| Formula | Symmetry | Method | Remark | Formation energy per atom [eV/atom] | expt. |
|---|---|---|---|---|---|
| CaPbF4 | P4/nmm | PET-MAD-S 1.6+D3(BJ) (machine-learned potential) | - | -3.25 | - |
| Ru2CoNiSi8 | R3m | PBEsol | doubtful: it includes the strain energy of another functional's geometry | -0.42 | - |
| Ta2O5 | Cmmm | LDA | doubtful: it includes the strain energy of another functional's geometry | -3.19 | Ta2O5 (phase not stated): formation enthalpy -2100 kJ/mol, or -3.1 eV/atom (298 K) |
| hexagonal AlB3N2P2 | P-6m2, No. 187 | rev-vdW-DF2 | - | -0.13 | - |
| YPtAl | P-62m | WC | - | -1.14 | - |
| η-Cu2In | P6_3/mmc, No. 194 | PBEsol | - | 0.05 | formation enthalpy -24 kJ/mol (η) |
| rhombohedral Li2ZrWO6 | R3, No. 146 | PBE | - | -2.61 | - |
| orthorhombic BaSnZr2O6 | Cmcm, No. 63 | MS2 | doubtful: it includes the strain energy of another functional's geometry | -3.04 | - |